Computed values

the gas-phase oxidative addition Mo(C6H6)(CO)2 + NH3 → MoH(C6H6)(NH2)(CO)2
functional: ωB97X-D3(BJ)
Hirshfeld charge on the Mo in the product: 0.34 e

the gas-phase addition MoOCl4 + SiH2Cl2 → Mo(SiH2ClO)Cl5
functional: ωB97X-D3(BJ)
Hirshfeld charge on the Mo in the product: 0.80 e
Hirshfeld charge on the Si in the product: 0.40 e

gas-phase reaction MoOCl4 + SiH3OH → Mo(OSiH3)(OH)Cl4, second reactant: a molecular model of a lone silanol, in its smallest model; surface modeled: silica
functional: ωB97X-D3(BJ)
Hirshfeld charge on the Mo in the product: 0.85 e

gas-phase reaction MoO2Br2 + Si(OCH3)(OSiH3)3 → MoO(OSi(OSiH3)3)(CH3O)Br2, second reactant: a molecular model of a methoxy group; surface modeled: silica
functional: ωB97X-D3(BJ)
Hirshfeld charge on the Mo in the product: 0.89 e
Hirshfeld charge on the Si at the reaction site in the product: 0.58 e

gas-phase addition reaction of MoO2Cl2 with H2 giving MoH(O)(OH)Cl2
functional: ωB97X-D3(BJ)
Hirshfeld charge on the Mo in the product: 0.82 e

the gas-phase reaction Mo(cyclo[CH2CHCHCHCHCHCH])(CO)2 + SiH(OSiH3)3 → MoH(cyclo[CH2CHCHCHCHCHCH])(Si(OSiH3)3)(CO)2, second reactant: a molecular model of a hydride; surface modeled: silica
functional: ωB97X-D3(BJ)
remark: the bond is only partly broken in the product
Hirshfeld charge on the Mo in the product: 0.26 e

the gas-phase reaction MoOF4 + cyclo[OSiH2OSiH2] → MoO(OSiH2OSiH2F)F3, second reactant: a molecular model of a siloxane ring of two Si; surface modeled: silica
functional: ωB97X-D3(BJ)
remark: the new group bends back onto the metal, which a surface may not allow
Hirshfeld charge on the Mo in the product: 1.06 e
Hirshfeld charge on the Si at the reaction site in the product: 0.52 e